{"formula": "Ti-N scission by HCl at an oxidized Ti nitride surface (aqueous, cluster model TiF3-NHTi(OH)3)", "case": "3 further explicit waters, etchant at 1 mol/L, its parts already together, a path on which the metal first binds the new group", "xc": "ωB97M-V/SMD//B3LYP-D4", "remark": "this method missed its lab check; includes the metal's uptake of water; the metal may hold too few waters; forms with a further bridge, which can be much lower, were left out", "Gibbs free energy of the reactant complex relative to the separated reactants at 25 °C [kJ mol⁻¹]": -96.4, "relative Gibbs energy of TS1 (Ti-Cl formation, 25 °C, separated reactants taken as zero) [kJ mol⁻¹]": -67.1, "Gibbs free energy change from the separated reactants to the bond-intact intermediate bearing a new non-water ligand on the metal center at 25 °C [kJ mol⁻¹]": -96.2, "ΔG(isolated reactants → transition state 2) for cleavage of the Ti–N bond at 25 °C [kJ mol⁻¹]": -58.4, "Gibbs free energy change from the separated reactants to the product complex at 25 °C [kJ mol⁻¹]": -151.8}
{"formula": "cubic rocksalt (B1) Zn0.67Mg0.33O doped with silicon on 2.08% of the cation sites, charge-balanced by vacancies on 2.08% of the cation sites", "case": "stress-free, one quasi-random Zn30Mg16SiO48 cell", "xc": "r²SCAN+rVV10", "remark": "this method missed its lab check", "energy referenced to the wurtzite polymorph [meV per formula unit]": -9.9}
{"formula": "gallium zinc oxide (amorphous, 1 Ga per 2 Zn)", "case": "O atom (bonded to 1 Ga and 3 Zn; 3.75 Å from the defect) at interstitial H (charge -1; as a hydroxyl; nearest metals Zn at 2.5 Å, Zn at 2.6 Å, Ga at 2.7 Å, Zn at 2.7 Å and Ga at 2.7 Å)", "xc": "LAK on r²SCAN geometries", "remark": "such values missed their lab check; a learned potential made the glass; metals trap two of the electrons, and in HSE06 such forms are almost never as stable as charge +1; includes a lasting rearrangement of the glass", "electric quadrupole coupling constant C_Q of the O-17 nucleus [MHz]": 1.00}
{"formula": "TiO2(001) (anatase, initially bare) after HCl adsorption to a surface coverage of 3.1 per square nanometer", "case": "1.28 nm² cell", "xc": "r²SCAN+rVV10", "remark": "a rebuilt layer, which a real surface needn't reach; from a provisional projection; the starting surface has a lower form", "initial-state average ICOHP of the back bonds to Ti left unbroken, for surface O that gains 1 added H neighbours [eV]": -2.69, "final-state average ICOHP of the unbroken back bonds to Ti of surface O atoms having 1 added H neighbours [eV]": -7.27}
{"formula": "an adatom of Ag on free-standing monolayer 1T-HfS2", "xc": "rev-vdW-DF2", "remark": "depends on the cell's size; not checked against measurements", "neutral-state formation energy with face-centred cubic silver as the reference phase [eV]": 1.45}
{"formula": "rock-salt CaO with 1 Sr for Ca in 16 formula units", "case": "stress-free, space group Im-3m", "xc": "DD-PBE0 on r²SCAN+rVV10 geometries", "remark": "not checked against measurements", "calculated bandgap [eV]": 6.1}
{"formula": "gallium zinc oxide (amorphous, 5 Ga per 1 Zn)", "case": "102 O atoms, defect-free, quenched sample 5", "xc": "r²SCAN with semicore states", "remark": "such values missed their lab check; a learned potential made the glass", "mean absolute ¹⁷O quadrupolar coupling constant C_Q over all sites [MHz]": 5.02, "average magnitude of C_Q(¹⁷O) for the 89 O atoms bonded to 3 metals [MHz]": 5.29, "average magnitude of C_Q(¹⁷O) for the 11 O atoms bonded to 4 metals [MHz]": 2.87}
{"formula": "α-cristobalite SiO2(101) with 2.4 –OSiMe3 and 2.4 OH per square nanometre", "case": "reaction O-H* + AlMe3 → O-AlMe2* + CH4 (first ligand exchange), 1.63 nm² cell", "xc": "RPBE//r²SCAN+rVV10", "remark": "not checked against measurements; includes a rearrangement after desorption", "desorption energy of the gas-phase product [eV]": -0.95}
{"formula": "solid Fe(C10H16NO2)(hmds) (C10H16NO2 has SMILES CC([O-])=CC(C)=NCC1CCCO1)", "case": "molecular crystal, space group P21/c, 4 formula units per primitive cell", "xc": "rev-vdW-DF2", "mean distance between bonded iron and oxygen atoms [Å]": 2.060, "mean distance between bonded iron and nitrogen atoms [Å]": 1.960, "shortest intermolecular C···H distance [Å]": 2.67, "shortest intermolecular O···H distance [Å]": 2.46, "shortest intermolecular H···H distance [Å]": 2.20, "shortest intermolecular Fe···C distance [Å]": 4.00}
{"formula": "dissociation of adsorbed RuO4 into adsorbed RuO3 and O on CH3-precovered Ru(0001) (5.9 CH3 per nm²)", "case": "1.02 nm² cell", "xc": "r²SCAN+rVV10//rev-vdW-DF2", "remark": "the same calculation in rev-vdW-DF2 missed its lab check on clean surfaces' barriers; an adsorbed state may be short-lived; it may split as it lands", "activation energy (Ea) relative to the adsorbed reactant state [eV]": 0.11}
{"formula": "4H-silicon carbide", "sg": "P6_3mc", "case": "tantalum-on-carbon substitution, 4H polytype, quasi-cubic (k) C site, charge +3, Ta relaxed off the site, like an interstitial beside a vacancy, no free-carrier scattering, 1e20 defects/cm³", "xc": "PBEsol (partly with r²SCAN force constants) + T-matrix and Boltzmann transport", "remark": "the same calculation in r2SCAN missed its lab check on dopants that give free carriers; the defect's scattering is probably a little low; from a small supercell, whose images affect the defect strongly", "mean phonon relaxation rate due to defect scattering at 2 THz [ns⁻¹]": 6.6, "mean phonon relaxation rate due to defect scattering at 3 THz [ns⁻¹]": 240, "mean phonon relaxation rate due to defect scattering at 4 THz [ns⁻¹]": 580, "mean phonon relaxation rate due to defect scattering at 6 THz [ns⁻¹]": 290, "mean phonon relaxation rate due to defect scattering at 8 THz [ns⁻¹]": 210, "mean phonon relaxation rate due to defect scattering at 12 THz [ns⁻¹]": 240}
{"formula": "AbBcA BaCcB configuration of double-layer In2S3 (α-In2Se3 structure type, outer cations tetrahedral, inner cations octahedral)", "case": "under a vertical pressure of 8 GPa, sites lettered from the bottom, anions in capitals", "xc": "rev-vdW-DF2 with spin-orbit coupling", "remark": "not checked against measurements; a layer's own planes slip at some shifts, so it may keep its form only by symmetry", "site-averaged interlayer electrostatic potential difference φ_upper − φ_lower [mV]": 28.4}
{"formula": "(110) surface of tungsten, initially bare, with 3.5 oxygen atoms added per square nanometer", "case": "recoil ejection of W from the surface, kick along the outward normal to the W atom, which has 10 W-W and 1 W-O bonds to the surface and lies 1.15 Å below the highest atom, 0.85 nm² cell at 0 K", "xc": "r²SCAN molecular dynamics", "remark": "this method missed its lab check on differences between elements' cohesive energies; the free atom's calculated spin isn't the real one's; it probably has to squeeze past another atom; from the kinematics of one elastic head-on hit from behind, so not a sputtering threshold", "He ion energy required to give the threshold recoil in a head-on elastic collision [eV]": 140, "Ne ion energy required to give the threshold recoil in a head-on elastic collision [eV]": 32.8, "Ar ion energy required to give the threshold recoil in a head-on elastic collision [eV]": 19.9, "Kr ion energy required to give the threshold recoil in a head-on elastic collision [eV]": 13.6, "Xe ion energy required to give the threshold recoil in a head-on elastic collision [eV]": 12.0, "incident e⁻ energy at the onset of ejection by direct momentum transfer [keV]": 613}
{"formula": "Si2Cl6 adsorbed on Si-terminated tetragonal MoSi2(112) precovered with 3.0 (Cp) per nm²", "case": "1.65 nm² cell", "xc": "optB88-vdW//rev-vdW-DF2", "remark": "the same calculation in rev-vdW-DF2 missed its lab check on clean surfaces; the search may have missed a lower arrangement of the layer; the clean surface's cell may differ in width", "adsorption energy penalty vs. the clean surface (positive = weaker binding) [eV]": -0.12}
{"formula": "InAl3As4", "sg": "P-43m", "case": "carbon-on-indium substitution, an ordered alloy", "xc": "DD-RSH-CAM", "remark": "this method missed its lab check", "highest thermodynamically stable charge state [e]": 1, "lowest thermodynamically stable charge state [e]": -1}
{"formula": "monoclinic zirconia", "sg": "P2_1/c", "case": "complex of an aluminum-on-zirconium substitution and a scandium-on-zirconium substitution, charge -1, spin 1/2, about C1 symmetry, nucleus: Zr with 7 O at 2.05 to 2.31 Å, 2.31 Å from the atom with the most spin", "xc": "DD-PBE0 on HSE06 geometries", "remark": "this charge is never the stable one; the isotropic part is numerically unsure by about 3 MHz; the isotropic part lacks core polarization", "isotropic component of the ⁹¹Zr hyperfine tensor [MHz]": 8.98}
{"formula": "polar orthorhombic (Pca21) Hf0.5Zr0.5O2 with uncompensated vacancies on 3.12% of the O sites", "case": "(001) film at -2% biaxial strain, one quasi-random Hf16Zr16O62 cell, uniform polarization reversal with oxygen crossing the cation planes, through Pbcm", "xc": "HSE06 on r²SCAN+rVV10 geometries", "remark": "not checked against measurements", "transition-state energy for polarization switching, relative to the initial polar state [meV per formula unit]": 145.5}
{"formula": "adsorbate-free (100) surface of Si0.5Ge0.5 with p(2×2)-ordered tilted dimers", "case": "C atom (bonded to H and 2 C; one of 5 alike) of intact adsorbed aniline, coverage 0.82 per nm²", "xc": "HSE06 ΔSCF on r²SCAN+rVV10 geometries", "remark": "one random arrangement of the alloy; less sure, as electrons probably drifted into a level that the hole pulls down", "C 1s binding energy (referenced to the vacuum level of the adsorbate-free surface, calibrated to one measured line) [eV]": 290.13}
{"formula": "the aqueous conversion of [Zr(C2H3O2)(OH)(H2O)5]²⁺ (dodecahedral, singlet, ligand bound by 2 carboxyl O) to [Zr(C2H3O2)(OH)(H2O)4]²⁺ (pentagonal bipyramidal, singlet, ligand bound by 2 carboxyl O)", "case": "balanced by liquid water; ligand, in any protonation state: acetate", "xc": "ωB97M-V/SMD//B3LYP-D4 with 12 explicit outer waters and a learned potential's vibrations", "remark": "not checked against measurements; unsure by about 10 kJ/mol", "ΔG°(25 °C) [kJ mol⁻¹]": 7.0}
{"formula": "amorphous In-Ga oxide (In:Ga = 1:2)", "case": "O atom (bonded to 2 Ga; 3.90 Å from the defect) at an O vacancy (charge +2; the missing O was bonded to 1 In and 2 Ga; nearest metals Ga at 2.0 Å, Ga at 2.1 Å, In at 2.2 Å, Ga at 3.3 Å and Ga at 3.5 Å)", "xc": "DFT-r2SCAN", "remark": "not checked against measurements; a learned potential made the glass; without the cell's charged background, about 0.2 eV higher per unit of positive charge; with the core hole its sign may differ", "initial-state O 1s binding energy relative to the average for oxygen in the defect-free film [eV]": -1.14, "change in the atom's initial-state O 1s binding energy on introducing the defect [eV]": 0.04}
{"formula": "freestanding Hf0.5Zr0.5O2 membrane with (011) faces and 12 cation layers, derived from the antipolar orthorhombic Pbca polymorph", "case": "indexed on a 10.0 × 5.2 × 5.1 Å cell, Hf and Zr in alternate planes, bare", "xc": "one-shot HSE06 on r²SCAN+rVV10 orbitals and geometries", "remark": "not checked against measurements; the k-mesh can miss a band edge", "surface ionization potential on the side where the vacuum level lies higher [eV]": 7.39, "surface ionization potential on the side where the vacuum level lies lower [eV]": 7.26, "electron affinity referenced to the higher of the slab's two vacuum levels [eV]": 1.99, "lower-vacuum-level-side electron affinity [eV]": 1.86, "calculated bandgap (counting any surface states) [eV]": 5.4}
{"formula": "Zn on Si's site near the interface of amorphous SiO2 on amorphous InGaZnO4", "case": "5.3 Å into the amorphous SiO2 from interface 1, at a site bonded to 4 O", "xc": "TASK", "remark": "one site in one model; involves a charge at which the stack's own anions bond to each other; the same calculation in HSE06 missed its lab check", "thermodynamic charge-state transition energy (0/-2) measured from the valence band top of amorphous InGaZnO4 [eV]": 1.34}
{"formula": "sapphire (alumina)", "case": "complex of a hafnium-on-aluminum substitution and an yttrium-on-aluminum substitution, charge 0, spin 1/2, about C3 symmetry, nucleus: Al with 6 O at 1.82 to 1.99 Å, 2.9 Å from the atom with the most spin, mean of 3 alike", "xc": "DD-PBE0 on HSE06 geometries", "²⁷Al quadrupolar coupling constant [MHz]": 3.85, "∫(ρ↑ − ρ↓) dV over the atom's Voronoi cell [electrons]": 0.002}
{"formula": "reactant complex of the gas-phase ligand exchange Ti(CH3CH(CH3)O)4 + SiH2Cl2 → Ti(CH3CH(CH3)O)3Cl + SiH2ClOCH(CH3)2", "case": "singlet", "xc": "ωB97M-V//ωB97X-D3(BJ)", "remark": "not checked against measurements", "relative enthalpy ΔH at 298 K (isolated reactants taken as zero) [kJ mol⁻¹]": -30.1}